AM05 run on KCo2In9 in P6/mmm, hexagonal, (10-10) in-plane biaxial strain of +3%, no out-of-plane cell relaxation finished: density of states within about 0.4 eV of the Fermi level = 0.419 states/eV per atom